Computed values

According to PBEsol on r2SCAN geometries, one additional Rh atom in an amorphous SiO2 network carrying one OH group per six Si atoms (charge state +3, EF at midgap, averaged over the lowest-energy site of each cell) (remark: not checked against measurements; the glass is a bond-switching model) has a solution energy (against bulk Rh) of 9.70 eV and a solution energy (against a free Rh atom) of 3.03 eV.
According to rev-vdW-DF2//r2SCAN+rVV10, the etch step (*N)2(*NH)SiF + HCl(g) → (*N)(*NH)SiClF + *NH (HCl breaking the Si-N back bond (to *N)) on β-phase Si3N4 (0001) surface functionalized with fluorine at 6.0 atoms/nm² and NH at 6.0 groups/nm² (simulation cell of 1.50 nm²) (remark: not checked against measurements) has an adsorption energy before reaction (negative if bound) of -0.23 eV, a reaction energy (from the separated reactants to the product) of 1.41 eV and a reaction energy (from the separated reactants to the product, at the best site found) of 0.57 eV.
At the GGA-PBEsol level, the band of the antisymmetric C-H stretch of CH3 bonded to C (2 modes per cell) at the reacting site after the step O-H* + Ru(EtCp)(dmpd) → O-Ru(EtCp)* + Hdmpd (dmpd = 2,4-dimethylpentadienyl) on (-111) facet of monoclinic HfO2 hydroxylated to 2.3 terminal and 2.3 bridging OH sites per nm² (in-plane cell area of 1.3 nm²) (remark: not checked against measurements; the product may have lower forms) shows an infrared intensity (per cell, field normal to the surface) of 1.1 km/mol.
According to HSE06 on r2SCAN geometries, an O atom (bonded to 3 Ga; 3.22 Å from the defect) at an O vacancy (charge 0; the missing O was bonded to 4 Ga; nearest metals Ga at 1.2 Å, Ga at 1.7 Å, Ga at 2.2 Å, Ga at 2.5 Å and Ga at 3.5 Å) in amorphous Ga2O3 (a-Ga2O3) (remark: such values missed their lab check; a learned potential made the glass; the sign means little, as η is near 1) has a quadrupole coupling C_Q of ¹⁷O of 5.44 MHz.